Computed values

| Formula | System | Method | Remark | Result |
|---|---|---|---|---|
| low-density a-InGaZnO<sub>4</sub> (ρ = 4.75 g/cm³) | Zn atom (bonded to 3 O at 1.83 to 2.06 Å), no defects, quench #6 | LAK on r2SCAN geometries | such values missed their lab check; a learned potential made the glass; the sign means little, as η is near 1 | quadrupole coupling C_Q of ⁶⁷Zn -42.5 MHz |
| amorphous SiO2 with 4.1 OH per nm² | reaction [C2F3O2]* + HfCl4 → Cl* + [C2F3O2]HfCl3 at a full inhibitor layer of CF3COOH (bound by CF3COOH + OH* → C2O2F3* + H2O; 3.4 per nm²), 1.45 nm² cell | r2SCAN+rVV10 | not checked against measurements; one patch of a glass that a learned potential made; the slab has a lower form | reaction energy (from the separated reactants to the adsorbed products) -0.39 eV; reaction energy (from the separated reactants to the separated products) 0.27 eV |